{"formula": "Rh3Zn", "sg": "P4/mmm", "xc": "r2SCAN+SOC", "E_form [eV per atom]": -0.16}